Simulation summary

[r²SCAN+rVV10 shifted to the HSE06 gap] potassium yttrium zinc chloride KYZnCl6 (space group P-31c): refractive index at 589 nm (across c) = 1.73, refractive index at 589 nm (along c) = 1.70
[r²SCAN] Sc5Mo (space group Cm): calculated band gap = 0.00 eV
[r²SCAN shifted to the HSE06 gap] BiTiRuO6 (space group P312): refractive index at long wavelengths = 2.76, electronic permittivity = 7.62, refractive index at 589 nm = 3.46, birefringence at long wavelengths = 0.048, birefringence at 589 nm = 0.582, onset of direct absorption at 1 per μm = 1.74 eV
[r²SCAN] HfSbAs (space group P4/nmm): states at Fermi level with spin-orbit coupling = 0.41 per eV per atom